DFT results

rev-vdW-DF2 predicts that AlB5N3Sb3 (space group Amm2, orthorhombic) (remark: doubtful) has a density of states within about 0.4 eV of the Fermi level of 0.260 states/eV per atom.